DFT results

monoclinic Y₄N₂Te₂Se (C2/m) / HSE06 + spin-orbit coupling / Seebeck coefficient at zero doping and T = 600 K: 273 uV/K / Seebeck coefficient at zero doping and T = 900 K: 182 uV/K
orthorhombic CuInTeS (I2₁2₁2₁) / r2SCAN + spin-orbit coupling (remark: The undoped crystal's own electrons and holes change the coefficient by 10 μV/K or more up to 10¹⁸ per cm³ at 300 K, up to 10¹⁹ at 600 K and up to 10²⁰ at 900 K, and the second set's often at heavier doping and lower temperature too. Those values, of which some even have their sign reversed, hang on the gap, and on giving electrons and holes the same relaxation time. r2SCAN usually makes a gap too narrow. HSE06 gives these bands a gap of 0.71 eV) / Seebeck coefficient at zero doping and T = 300 K: -218 uV/K / Seebeck coefficient at zero doping and T = 600 K: -123 uV/K / Seebeck coefficient at zero doping and T = 900 K: -93 uV/K
monoclinic Sc₄SeS₅ (C2/m) / HSE06 + spin-orbit coupling / Seebeck coefficient at zero doping and T = 600 K: -387 uV/K / Seebeck coefficient at zero doping and T = 900 K: -295 uV/K
AgMgGaSe3 (Cm) / HSE06 + spin-orbit coupling / intrinsic S(900 K) along the σ_max axis: -214 uV/K / intrinsic thermopower along the second most conductive direction at 900 K: -672 uV/K / intrinsic thermopower along the third most conductive direction at 900 K: -741 uV/K
rhombohedral K₃Cu₃P₂ (R-3m) / r2SCAN + spin-orbit coupling (remark: The undoped crystal's own electrons and holes change the coefficient by 10 μV/K or more up to 10¹⁸ per cm³ at 900 K, and the second set's often at heavier doping and lower temperature too. Those values hang on the gap, and on giving electrons and holes the same relaxation time. r2SCAN usually makes a gap too narrow. HSE06 gives these bands a gap of 2.08 eV) / Seebeck coefficient Sa of the undoped material at 900 K: -619 uV/K / c-axis Seebeck coefficient αc (undoped, T = 900 K): -548 uV/K
orthorhombic Zn₅Te₄S (Imm2) / r2SCAN + spin-orbit coupling / Seebeck coefficient Sa of the undoped material at 900 K: -82 uV/K / intrinsic b-axis thermopower at 900 K: -786 uV/K / c-axis Seebeck coefficient αc (undoped, T = 900 K): -464 uV/K
monoclinic Ge₃SeS₂ (P2₁/m) / r2SCAN + spin-orbit coupling (remark: The undoped crystal's own electrons and holes change the coefficient by 10 μV/K or more up to 10¹⁸ per cm³ at 600 K and up to 10¹⁹ at 900 K, and the second set's often at heavier doping and lower temperature too. Those values, of which some even have their sign reversed, hang on the gap, and on giving electrons and holes the same relaxation time. r2SCAN usually makes a gap too narrow. HSE06 gives these bands a gap of 0.88 eV) / intrinsic thermopower along the third most conductive direction at 300 K: -392 uV/K / intrinsic thermopower along the third most conductive direction at 600 K: -205 uV/K / intrinsic thermopower along the third most conductive direction at 900 K: -194 uV/K
tetragonal Bi₂OSe₂ (P4/nmm) / r2SCAN + spin-orbit coupling (remark: The undoped crystal's own electrons and holes change the coefficient by 10 μV/K or more up to 10¹⁹ per cm³ at 600 K and up to 10²⁰ at 900 K, and the second set's often at heavier doping and lower temperature too. Those values, of which some even have their sign reversed, hang on the gap, and on giving electrons and holes the same relaxation time. r2SCAN usually makes a gap too narrow. HSE06 gives these bands a gap of 0.48 eV) / Seebeck coefficient Sa of the undoped material at 300 K: -192 uV/K / Seebeck coefficient Sa of the undoped material at 600 K: -118 uV/K / Seebeck coefficient Sa of the undoped material at 900 K: -89 uV/K / c-axis Seebeck coefficient αc (undoped, T = 300 K): 583 uV/K / c-axis Seebeck coefficient αc (undoped, T = 600 K): 249 uV/K / c-axis Seebeck coefficient αc (undoped, T = 900 K): 118 uV/K